Within binary-encounter-Bethe (BEB) theory on Hartree-Fock orbitals with an ωB97M-V threshold, gaseous GaH(OMe) (name: hydrido(methoxo)gallium) (remark: not checked against measurements) is found to have a total electron-impact ionization cross section at 10 eV of 0.241 Å², a total electron-impact ionization cross section at 12 eV of 0.517 Å², a total electron-impact ionization cross section at 15 eV of 1.30 Å², a total electron-impact ionization cross section at 20 eV of 2.87 Å², a total electron-impact ionization cross section at 30 eV of 5.20 Å² and a total electron-impact ionization cross section at 50 eV of 7.22 Å².
Within binary-encounter-Bethe (BEB) theory on Hartree-Fock orbitals with an ωB97M-V threshold, gaseous AlH(NH2)2 (name: diamidohydridoaluminium) (remark: not checked against measurements) is found to have a total electron-impact ionization cross section at 10 eV of 0.0696 Å², a total electron-impact ionization cross section at 12 eV of 0.430 Å², a total electron-impact ionization cross section at 15 eV of 1.45 Å², a total electron-impact ionization cross section at 20 eV of 3.34 Å², a total electron-impact ionization cross section at 30 eV of 5.98 Å² and a total electron-impact ionization cross section at 50 eV of 8.06 Å².
gaseous NbOCl2 (name: dichlorooxoniobium) was studied in binary-encounter-Bethe (BEB) theory on Hartree-Fock orbitals with an ωB97M-V threshold (remark: not checked against measurements; Hartree-Fock's electronic state may differ from DFT's), where its total electron-impact ionization cross section at 10 eV equals 0.0656 Å², its total electron-impact ionization cross section at 12 eV equals 0.215 Å², its total electron-impact ionization cross section at 15 eV equals 1.04 Å², its total electron-impact ionization cross section at 20 eV equals 3.71 Å², its total electron-impact ionization cross section at 30 eV equals 7.24 Å² and its total electron-impact ionization cross section at 50 eV equals 10.2 Å².
Within binary-encounter-Bethe (BEB) theory on Hartree-Fock orbitals with an ωB97M-V threshold, gaseous Ag(OH) (name: hydroxosilver) (remark: not checked against measurements; Hartree-Fock's electronic state may differ from DFT's) is found to have a total electron-impact ionization cross section at 10 eV of 0.0992 Å², a total electron-impact ionization cross section at 12 eV of 0.471 Å², a total electron-impact ionization cross section at 15 eV of 1.13 Å², a total electron-impact ionization cross section at 20 eV of 2.68 Å², a total electron-impact ionization cross section at 30 eV of 4.82 Å² and a total electron-impact ionization cross section at 50 eV of 6.72 Å².
Within binary-encounter-Bethe (BEB) theory on Hartree-Fock orbitals with an ωB97M-V threshold, gaseous Te(SiMe3)Cl (name: chloro(trimethylsilyl)tellurium) (remark: not checked against measurements) is found to have a total electron-impact ionization cross section at 10 eV of 0.635 Å², a total electron-impact ionization cross section at 12 eV of 1.62 Å², a total electron-impact ionization cross section at 15 eV of 3.87 Å², a total electron-impact ionization cross section at 20 eV of 8.67 Å², a total electron-impact ionization cross section at 30 eV of 15.0 Å² and a total electron-impact ionization cross section at 50 eV of 19.5 Å².
gaseous IrOBr3 (name: tribromooxoiridium) was studied in binary-encounter-Bethe (BEB) theory on Hartree-Fock orbitals with an ωB97M-V threshold (remark: not checked against measurements; Hartree-Fock's electronic state may differ from DFT's), where its total electron-impact ionization cross section at 10 eV equals 0.0521 Å², its total electron-impact ionization cross section at 12 eV equals 0.644 Å², its total electron-impact ionization cross section at 15 eV equals 2.68 Å², its total electron-impact ionization cross section at 20 eV equals 6.59 Å², its total electron-impact ionization cross section at 30 eV equals 11.8 Å² and its total electron-impact ionization cross section at 50 eV equals 16.0 Å².
gaseous InBr (name: indium monobromide) was studied in binary-encounter-Bethe (BEB) theory on Hartree-Fock orbitals with an ωB97M-V threshold (remark: not checked against measurements), where its total electron-impact ionization cross section at 10 eV equals 0.174 Å², its total electron-impact ionization cross section at 12 eV equals 1.04 Å², its total electron-impact ionization cross section at 15 eV equals 2.67 Å², its total electron-impact ionization cross section at 20 eV equals 4.79 Å², its total electron-impact ionization cross section at 30 eV equals 6.96 Å² and its total electron-impact ionization cross section at 50 eV equals 8.47 Å².
gaseous SnH2Br (name: bromodihydridotin) was studied in binary-encounter-Bethe (BEB) theory on Hartree-Fock orbitals with an ωB97M-V threshold (remark: not checked against measurements), where its total electron-impact ionization cross section at 10 eV equals 0.218 Å², its total electron-impact ionization cross section at 12 eV equals 0.729 Å², its total electron-impact ionization cross section at 15 eV equals 2.38 Å², its total electron-impact ionization cross section at 20 eV equals 4.80 Å², its total electron-impact ionization cross section at 30 eV equals 7.56 Å² and its total electron-impact ionization cross section at 50 eV equals 9.08 Å².
gaseous CoCl2(AsH3) (name: (arsine)dichlorocobalt) was studied in binary-encounter-Bethe (BEB) theory on Hartree-Fock orbitals with an ωB97M-V threshold (remark: not checked against measurements; Hartree-Fock's electronic state may differ from DFT's), where its total electron-impact ionization cross section at 10 eV equals 0.0274 Å², its total electron-impact ionization cross section at 12 eV equals 0.292 Å², its total electron-impact ionization cross section at 15 eV equals 2.01 Å², its total electron-impact ionization cross section at 20 eV equals 5.36 Å², its total electron-impact ionization cross section at 30 eV equals 9.71 Å² and its total electron-impact ionization cross section at 50 eV equals 13.2 Å².
gaseous Ta(NEt)Br3 (name: tribromo(ethylimido)tantalum) was studied in binary-encounter-Bethe (BEB) theory on Hartree-Fock orbitals with an ωB97M-V threshold (remark: not checked against measurements; Hartree-Fock's electronic state may differ from DFT's), where its total electron-impact ionization cross section at 10 eV equals 0.115 Å², its total electron-impact ionization cross section at 12 eV equals 0.788 Å², its total electron-impact ionization cross section at 15 eV equals 3.63 Å², its total electron-impact ionization cross section at 20 eV equals 9.20 Å², its total electron-impact ionization cross section at 30 eV equals 16.3 Å² and its total electron-impact ionization cross section at 50 eV equals 21.6 Å².